First-principles data

Calculations on hole carriers in MgTa2N4 (Cmcm, orthorhombic) with r2SCAN + spin-orbit coupling (remark: The undoped crystal's own electrons and holes change the coefficient by 10 μV/K or more up to 10¹⁸ per cm³ at 900 K, and the second set's often at heavier doping and lower temperature too. Those values hang on the gap, and on giving electrons and holes the same relaxation time. r2SCAN usually makes a gap too narrow. HSE06 gives these bands a gap of 1.29 eV) yield a Seebeck coefficient at 600 K (doping 1e+18 per cm³) of 514 μV/K, a Seebeck coefficient at 600 K (doping 1e+19 per cm³) of 323 μV/K, a Seebeck coefficient at 600 K (doping 1e+20 per cm³) of 170 μV/K and a Seebeck coefficient at 600 K (doping 1e+21 per cm³) of 108 μV/K.
With HSE06 + spin-orbit coupling, we obtain for free carriers (electrons) in Ag3(NO3)2(N3) (Cmc21, orthorhombic) a Seebeck coefficient at 600 K (doping 1e+18 per cm³) of -737 μV/K, a Seebeck coefficient at 600 K (doping 1e+19 per cm³) of -539 μV/K, a Seebeck coefficient at 600 K (doping 1e+20 per cm³) of -340 μV/K and a Seebeck coefficient at 600 K (doping 1e+21 per cm³) of -141 μV/K.
With r2SCAN + spin-orbit coupling, we obtain for hole carriers in B1 yttrium(III) nitride (remark: The undoped crystal's own electrons and holes change the coefficient by 10 μV/K or more up to 10¹⁸ per cm³ at 600 K and up to 10¹⁹ at 900 K, and the second set's often at heavier doping and lower temperature too. Those values, of which some even have their sign reversed, hang on the gap, and on giving electrons and holes the same relaxation time. r2SCAN usually makes a gap too narrow. HSE06 gives these bands a gap of 1.07 eV) a Seebeck coefficient at 600 K (doping 1e+18 per cm³) of 454 μV/K, a Seebeck coefficient at 600 K (doping 1e+19 per cm³) of 423 μV/K, a Seebeck coefficient at 600 K (doping 1e+20 per cm³) of 236 μV/K and a Seebeck coefficient at 600 K (doping 1e+21 per cm³) of 97 μV/K.
With r2SCAN + spin-orbit coupling, we obtain for free carriers (electrons) in Ge2ON2 (Cmc21, orthorhombic) a Seebeck coefficient at 600 K (doping 1e+18 per cm³) of -439 μV/K, a Seebeck coefficient at 600 K (doping 1e+19 per cm³) of -246 μV/K and a Seebeck coefficient at 600 K (doping 1e+20 per cm³) of -89 μV/K.
Calculations on hole carriers in cobalt diarsenide (CoAs2) (P21/c, monoclinic) with r2SCAN + spin-orbit coupling (remark: The undoped crystal's own electrons and holes change the coefficient by 10 μV/K or more up to 10¹⁸ per cm³ at 300 K, up to 10²⁰ at 600 K and up to 10²⁰ at 900 K, and the second set's often at heavier doping and lower temperature too. Those values, of which some even have their sign reversed, hang on the gap, and on giving electrons and holes the same relaxation time. r2SCAN usually makes a gap too narrow. HSE06 gives these bands a gap of 0.28 eV) yield a Seebeck coefficient at 600 K (doping 1e+18 per cm³) of 9 μV/K, a Seebeck coefficient at 600 K (doping 1e+19 per cm³) of 91 μV/K, a Seebeck coefficient at 600 K (doping 1e+20 per cm³) of 205 μV/K and a Seebeck coefficient at 600 K (doping 1e+21 per cm³) of 85 μV/K.
Calculations on free carriers (electrons) in AgP3O8 (C2/m, monoclinic) with r2SCAN + spin-orbit coupling yield a Seebeck coefficient at 600 K (doping 1e+18 per cm³) of -509 μV/K, a Seebeck coefficient at 600 K (doping 1e+19 per cm³) of -313 μV/K and a Seebeck coefficient at 600 K (doping 1e+20 per cm³) of -136 μV/K.
With HSE06 + spin-orbit coupling, we obtain for holes in cubic SrHfO3 (Pm-3m) a Seebeck coefficient at 600 K (doping 1e+18 per cm³) of 810 μV/K, a Seebeck coefficient at 600 K (doping 1e+19 per cm³) of 612 μV/K, a Seebeck coefficient at 600 K (doping 1e+20 per cm³) of 414 μV/K and a Seebeck coefficient at 600 K (doping 1e+21 per cm³) of 220 μV/K.
Calculations on electrons in Mg5Si2O8F2 (P21/c) with r2SCAN + spin-orbit coupling yield a Seebeck coefficient at 600 K (doping 1e+18 per cm³) of -479 μV/K, a Seebeck coefficient at 600 K (doping 1e+19 per cm³) of -284 μV/K and a Seebeck coefficient at 600 K (doping 1e+20 per cm³) of -114 μV/K.